DFT results

* low-cristobalite SiO2(101) carrying 4.9 single (Q³) SiOH groups per 100 Å², reaction O-Si(OEt)3* + NH2 → O-Si(OEt)2(OCHMe)* + NH3 (hydrogen abstraction by a radical; following O-H* + Si(OEt)4 → O-Si(OEt)3* + EtOH; the grafted Si is bonded to one O of the surface), cell area 1.63 nm²: HSE06-D3(BJ)//r²SCAN+rVV10 (remark: not checked against measurements; depends by tenths of an eV on whether the radical is hydrogen-bonded; depends on whether the radical takes a hydrogen bond) activation barrier (from the adsorbed state) 0.25 eV, transition-state energy (relative to the separated reactants) 0.10 eV, reverse barrier (from the adsorbed products) 0.85 eV, overall barrier (largest rise from any state to a later one, desorption included) 0.26 eV